Simulation summary

According to PET-OMat-S (machine-learned potential), Pt2AlGa in P4/mmm (remark: doubtful: the cell and its end members may not have kept one structure) has a formation energy referenced to the Pm-3m phases of PtAl and PtGa of 12.51 meV per atom.
According to DFT-LDA, tetragonal NiCuS2 in P-4m2, no. 115 has a bulk elastic modulus of 38 GPa.
According to DFT (PBEsol), orthorhombic Ga2Al3P3Bi2 in Imm2, no. 44 has a lowest optical phonon frequency at Γ (imaginary shown as negative) of 34.73 cm⁻¹, an average lattice thermal conductivity at 300 K of 11.05 W/(m K) and a Tr(κL)/3 at 300 K with zero isotopic mass variance of 11.10 W/(m K).
According to HSE12s, TaNiIr2 in I-4m2 has an electronic DOS in a window of about ±0.2 eV centered on the Fermi energy of 0.711 states/eV per atom and an avg. Fermi velocity vF of 3.140 10⁵ m/s.
At the hybrid DFT (HSE06) level, stannite Cu2CdSiTe4 in I-42m (-3% uniaxial strain along [100]) shows a volume per atom of 28 Å3/atom.
At the MACE-MPA-0 (machine-learned potential) level, cubic Nb3Fe in Fm-3m, no. 225 shows a formation energy of 0.0 eV/atom.
According to r2SCAN+rVV10, Ti2MoWS2Te6 in Cm has a theoretical density of 6.761 g/cm^3, a mean nearest-neighbour distance of 2.635 Å, a lattice parameter along the a axis of 27.93 Å, a lattice constant b of 3.543 Å, a c-axis lattice parameter of 6.133 Å and a β angle of the conventional unit cell of 102.7 deg.
At the DFT (PBEsol) level, monoclinic NaLiAu2F8 in C2/m, no. 12 (under biaxial strain of +2.4% in the (001) plane) shows an E_strain of 3.108 meV per atom and an average in-plane stress (tensile positive) of 1.358 GPa.